Computed values

Within PET-OMat-S (machine-learned potential), Sn-site Al (AlSn) in La6Sn2NO (Fm-3m) (1 out of 8) is found to have a substitutional energy of 1.05 eV.
MnRhCoZn (F-43m) was studied in r²SCAN (remark: doubtful), where its formation energy per atom equals -0.20 eV atom⁻¹.
A 2D sheet of SbGaTe3 (P2_1/m) (2-layer) was studied in DFT-LDA, where its ionization potential equals 4.94 eV.
Within GGA-PBEsol, YZrN2 (R-3m) is found to have a formation energy per atom of -1.93 eV atom⁻¹.